r²SCAN gives the (10-12) surface of Nb2Mn3Si (P63/mmc) an E$_{surf}$ of 2.56 J m-2.

r²SCAN gives PaN$_2$ (Fm$\bar{3}$m) a formation energy of -1.42 eV atom⁻¹.

r2SCAN+U predicts that Ni$_2$FeSbO$_6$ (R3) has a volume per atom of 10.5 Å³/atom.

r²SCAN gives Sr$_2$VO$_4$F (Pbcm) a volume per atom of 16.9 Å³/atom.

the RPA on formation and cohesion (on r2SCAN's orbitals) predicts that NbBe12 (I4/mmm) has an E$_f$ (RPA) of -0.15 eV atom⁻¹ and an atomisation energy per atom within the random phase approximation (RPA) of 3.63 eV atom⁻¹. In the lab, it shows a formation enthalpy of -29.8 kcal/mol (298 K).

r²SCAN predicts that MgNiFeRuO$_6$ (R3) has a calculated density of 5.50 g/cm³ and a signed distance to the hull of all other phases (positive above) of 29 meV atom⁻¹.

r2SCAN+U predicts that LaMo$_2$O$_6$ (Pc) has a formation energy of -2.49 eV atom⁻¹.

r²SCAN predicts that HfNiGe (Pnma) has a bulk elastic modulus of 172 GPa.

r²SCAN gives CmCo$_3$B$_2$ (P6/mmm) a formation energy of -0.33 eV atom⁻¹.

r²SCAN gives Th$_5$FePd$_{14}$ (C2/m) a calculated density of 12.22 g/cm³, a signed distance to the hull of all other phases (positive above) of 68 meV atom⁻¹, an E$_{coh}$ of 5.42 eV atom⁻¹ and a Fermi-level density of states of 0.25 per eV per atom.

r2SCAN+U predicts that CaYNiF$_7$ (P6$_3$mc) has a theoretical band-gap energy of 5.46 eV.

r2SCAN+rVV10 gives LaAlSiS$_5$ (Pna2$_1$) a volume per atom of 21.4 Å³/atom.

r2SCAN+rVV10 gives siderotil (FeSO$_4$·5H$_2$O) (remark: the magnetic order is undecided) a largest site-resolved magnetic moment of 3.45 μ_B, a magnetisation μ$_{0M}$ of 0.26 T and an energy advantage of parallel spin alignment over the best alternative arrangement of 0.0 meV per magnetic atom.

r²SCAN predicts that GdTe$_2$ (P4/nmm) has a theoretical band-gap energy of 0.00 eV.

r2SCAN+rVV10 predicts that MgV$_2$Se$_4$ (P2$_1$/m) has a magnetization M of 0.57 μB per atom.

r²SCAN predicts that BaV$_4$TlAs$_4$ (P4/mmm) has a formation energy of -0.56 eV atom⁻¹.

GGA-PBEsol predicts that La$_2$PtGe$_2$ (P4$_2$mc) has a formation energy of -0.97 eV atom⁻¹.

r2SCAN+U predicts that InVO$_3$ (Cc) has a bulk elastic modulus of 190 GPa.

r²SCAN gives CoTi$_2$WN$_5$ (Cm) a volume per atom of 10.6 Å³/atom.

r²SCAN predicts that the NiPd$_6$Sb (100) surface (Fm$\bar{3}$m) has an E$_{surf}$ of 1.49 J m-2.

r2SCAN+U gives Mn$_2$SiO$_4$ olivine a magnetization M of 0.00 μB per atom.

r²SCAN gives In$_6$IrO$_{12}$ (R$\bar{3}$) a volume per atom of 12.2 Å³/atom.

r2SCAN+rVV10 gives IrMo3Te5 (P-1) a formation energy of -0.28 eV atom⁻¹.

r2SCAN+U predicts that VO (P6$_3$/mmc) has a bulk elastic modulus of 183 GPa.